Calculated properties

Calculations on gaseous Co(iPr-amd)2 (name: bis(N,N'-diisopropylacetamidinato)cobalt) with G0W0@ωB97X-D3(BJ)//ωB97X-D3(BJ) (remark: not checked against measurements) yield a binding energy of occupied level 31 (counted from the highest, with levels of like energy grouped) of 14.4 eV, a binding energy of occupied level 32 (counted from the highest, with levels of like energy grouped) of 14.4 eV, a binding energy of occupied level 33 (counted from the highest, with levels of like energy grouped) of 14.9 eV, a binding energy of occupied level 34 (counted from the highest, with levels of like energy grouped) of 15.1 eV, a binding energy of occupied level 35 (counted from the highest, with levels of like energy grouped) of 15.1 eV and a binding energy of occupied level 36 (counted from the highest, with levels of like energy grouped) of 15.8 eV.